non-crystalline SiCN hydrogenated to 39 at.% H (cell formula Si36N22C28H54), reaction Si-C + NH3 → Si-NH2 + H-C of one molecule with one Si-C bond, at one 1.89 Å bond picked for a low product, with the attacked Si bonded to 1 H, 1 N and 2 C, and the leaving C to 1 H and 3 Si at angles of 90°, 110° and 146° to the bond, with the molecule beside it, before it reacts
functional: r2SCAN+rVV10
remark: the glass is a bond-switching model
partial charge of the attacked silicon from Bader analysis: 2.83 e
Bader charge of the leaving carbon: -2.10 e
Bader charge of the nitrogen from the molecule: -1.19 e
Bader effective charge of the H atom that undergoes transfer: 0.40 e

organosilicate glass (SiCOH) with two methyl groups to three Si (modelled as Si27C18O45H54), reaction Si-CH3 + CH3OH → Si-OCH3 + CH4 of one molecule with one Si-CH3 bond, at one 1.85 Å bond picked as typical, with the attacked Si bonded to 3 O and 1 C, and the leaving C to 3 H and 1 Si at angles of 111°, 111° and 111° to the bond, before the molecule comes
functional: r2SCAN+rVV10
remark: the glass is a bond-switching model
partial charge of the attacked silicon from Bader analysis: 3.16 e
Bader charge of the leaving carbon: -0.72 e